Computed values

| formula | system | theory | remark | intrinsic-atomic-orbital (IAO) charge of C (ground state) [e] |
|---|---|---|---|---|
| SiO$_{2}$ on the polar planes of SiC (4H polytype) | C atom (bonded to 3 C at 1.55 to 1.57 Å; 0.5 Å from the defect's centre; 6.6 Å into the 4H-SiC from the interface at the C face (000-1) of 4H-SiC) at a Si vacancy (charge +1; spin moment 1 μB; 6.4 Å into the 4H-SiC from the interface at the C face (000-1) of 4H-SiC) in a stack | DFT-HSE06 | one small model of the interface; atoms move off their sites | -0.04 |